DFT results

InGa3P3Sb (Pm), neutral antisite Ga on the In sublattice, 32-site supercell by r²SCAN => mean outward shift of the defect site's first shell of neighbours -0.134 Å, largest shift of a host atom 0.146 Å
Sc2Co3Pt (P6_3/mmc), neutral antisite Sc on the Co sublattice, 36-site supercell by HSE => density of states within about 0.4 eV of the Fermi level 0.442 states/eV per atom, spin polarisation near the Fermi level -14.80 %, net spin moment of the cell 19.46 μB, largest spin moment on one atom 1.880 μB
Ba2Cu2CoO2S2 (I4/mmm), neutral interstitial He, 36-site supercell by HSE => largest spin moment on one atom 2.571 μB
Ba2VO4 (I4/mmm) by SevenNet-l3i5 (machine-learned potential) => shear modulus (Hill average) 39.28 GPa, Young's modulus (Hill average) 100.8 GPa, elastic constant C11 127.7 GPa, elastic constant C12 59.33 GPa, elastic constant C13 49.50 GPa, elastic constant C33 123.5 GPa
Ba2Ru2AsP (Imma) by HISS => volume 28.0 Å³/atom
HfZrO4 (HZO) (Pc), (010) surface, 10.1 Å thick film by GGA-PBEsol => calculated smallest direct gap 3.492 eV
Cr3NAs (I4/mcm), (100) surface, 5.3 Å film by PBEsol+DMFT => largest lasting moment of a d shell in the paramagnet 3.421 μB, largest instantaneous moment of a d shell 3.684 μB
B4CO4 (I-4), (110) surface, 4.0 Å film by GGA-PBEsol => electron affinity 3.98 eV
(110)-oriented Co2PdAl3 surface (P4/mmm), 7.9 Å thick film by SevenNet-l3i5 (machine-learned potential) => surface energy 1.55 J/m2
(100)-oriented Zr2MoGe2 surface (P4/mbm), 13.6 Å thick film by r²SCAN+SOC (remark: doubtful: it includes the strain energy of another functional's geometry) => surface energy 2.35 J/m2
GeSi2C3 (Cm), neutral Ge-on-C antisite (site 1 of 3), 54-atom cell, from the pure elements by MACE-MPA-0+D3(BJ) (machine-learned potential) => formation energy 0.91 eV
Ba2SrCa (F-43m), Cd-for-Ca substitution, 1 out of 8 by r²SCAN => substitution energy -0.07 eV
(10-10)-oriented FeCoNi2 surface (P-3m1), 8.5 Å thick film by HISS (remark: doubtful: it includes the strain energy of another functional's geometry) => surface energy 0.82 J/m2
Ca2LuSbO6 (R-3), neutral vacancy on the O sublattice, 40-site supercell by GGA-PBEsol => calculated widest gap near the Fermi level 2.464 eV, calculated gap between filled and empty levels 2.464 eV
WSTe, Nb substituting for W (6-fold site) in a sheet, 1 in 12 by GGA-PBEsol (remark: doubtful) => work function 5.05 eV
LiRuF6 (P312) by HSEsol => calculated widest gap near the Fermi level 3.305 eV, calculated gap between filled and empty levels 3.305 eV, largest spin moment on one atom 2.262 μB
Ga4VO8 (C2/m), Si-for-Ga substitution (4-fold site), 1 out of 8 by r²SCAN => net spin moment of the cell 3 μB, largest spin moment on one atom 1.241 μB
Y2FeAl4Ga2 (I4/mmm) by r²SCAN (remark: doubtful) => volume 18.3 Å³/atom
BaPd2Ge (P63/mmc) by r²SCAN => density of states within about 0.4 eV of the Fermi level 0.540 states/eV per atom
Sn3Si5C3Ge5 (Pm), neutral antisite C on the Ge sublattice (site 2 of 5), 32-atom cell, μi = μi(pure element) by HSE (remark: doubtful: it includes the strain energy of another functional's geometry) => formation energy 1.91 eV
CsCaMnCl6 (C2), O-for-Cl substitution (site 1 of 3), 1 out of 18 by HSE => substitution energy 1.21 eV
In5GaSb6 (P2), neutral vacancy on the Sb sublattice (next to 1 Ga and 3 In), 24-atom cell, μi = μi(pure element) by GGA-PBEsol => formation energy 2.16 eV
BaMg2Au (R3m) by r²SCAN => lattice constant a 4.807 Å, lattice constant c 18.22 Å
La4YIn5 (P4/mmm) by GGA-PBEsol => lowest optical phonon at the zone centre (negative if imaginary) 38.69 cm⁻¹